First-principles data

Compound, Space group, Method, Result
K6SnBr8, R-3, r2SCAN+rVV10 shifted to the HSE06 gap, long-wavelength refractive index 1.78; electronic dielectric constant 3.18; optical constant n at 589 nm 1.84; birefringence Δn at long wavelengths 0.004; birefringence Δn at 589 nm 0.006; Abbe number 19
FrKPo₄, "P4/mmm, #123", r2SCAN+rVV10, ΔE_f -0.60 eV/atom
YNiB₄, "Pbam, #55", r2SCAN, partial DOS of Y 4d states at E_F per eV and Y atom 0.33; partial DOS of Ni 3d states at E_F per eV and Ni atom 0.67; partial DOS of B 2p states at E_F per eV and B atom 0.15
Nb2NiSi2, C2/m, r2SCAN, bulk modulus B_0 214 GPa
ScZrFeNi, "F4̄3m, #216", r2SCAN, Sc atomic magnetic moment μ(Sc) -0.21 Bohr magnetons; Zr atomic magnetic moment μ(Zr) -0.25 Bohr magnetons; Fe atomic magnetic moment μ(Fe) 1.54 Bohr magnetons; Ni atomic magnetic moment μ(Ni) 0.56 Bohr magnetons
Mg₃PdPt₂, "Cmmm, #65", r2SCAN, ε_2^inter(3 eV) 8.8; ε_2^inter(5 eV) 4.6
FrBCl₄, "Pmn2₁, #31", r2SCAN+rVV10, n(B 2p) per atom summed over filled states 2.1; n(Cl 3p) per atom summed over filled states 5.3; barycentre of the filled part of the Cl 3p band referenced to the valence band edge E_v -1.52 eV
La₃Co₄P₄, "Immm, #71", r2SCAN, magnetic moment per atom 0.00 μB per atom
CuZnTe2, I-42d, r2SCAN+rVV10, g(E_F) 0.63 per eV per atom
Sr2ScPt3Ge4, P-4m2, r2SCAN, ⟨q_Bader⟩(Sr) 1.41 e; ⟨q_Bader⟩(Sc) 1.54 e; ⟨q_Bader⟩(Pt) -1.24 e; ⟨q_Bader⟩(Ge) -0.16 e
Ba₄IrGa, "C2/c, #15", r2SCAN, V/N 39.7 Å^3/atom
Na₂Pd₃S₄, "Fddd, #70", r2SCAN shifted to the HSE06 gap, refractive index n along [100] at λ = 589 nm 3.38; refractive index for 589 nm light polarised parallel to the b-axis 3.22; refractive index at 589 nm for light polarized along c 4.31
Y3Ag4Sn2Si2, Immm, r2SCAN, n(Y 4d) per atom summed over filled states 2.1; occupied Y 4d band centre relative to E_F -2.40 eV; n(Ag 4d) per atom summed over filled states 9.7; occupied Ag 4d band centre relative to E_F -5.56 eV; n(Sn 5s) per atom summed over filled states 1.4; occupied Sn 5s band centre relative to E_F -7.90 eV
Co₂P₅O₁₆, "P2/c, #13", r2SCAN+U, 300 K effective density of valence-band states N_V 2.7e+20 per cm³; valence-band separation E_v1 − E_v2 within the VBM spin channel 0.00 eV; depth of the opposite-spin valence-band top below the VBM 0.02 eV
Pd2Pt3Al3, Immm, r2SCAN, first-neighbor distance r(Pd–Al) 2.46 Å; first-neighbor distance r(Pt–Al) 2.55 Å
La₃Cu₃Al, "Cmcm, #63", r2SCAN, ⟨q_Bader⟩(La) 1.13 e; ⟨q_Bader⟩(Cu) -1.11 e; ⟨q_Bader⟩(Al) -0.09 e